| compound | system | method | remark | ⁶⁷Zn quadrupolar coupling constant C_Q [MHz] |
|---|---|---|---|---|
| amorphous InGaZnO4 of low density (4.75 g/cm³) | Zn atom (bonded to 4 O; 2.64 Å from the defect) at interstitial H (charge -1; as a hydroxyl; nearest metals Zn at 2.5 Å, In at 2.6 Å, Zn at 2.6 Å, In at 3.0 Å and Zn at 3.0 Å) | HSE06 on r²SCAN geometries | such values missed their lab check; a learned potential made the glass; it may ionize in a larger cell; metals trap two of the electrons, and in HSE06 such forms are almost never as stable as charge +1 | 26.2 |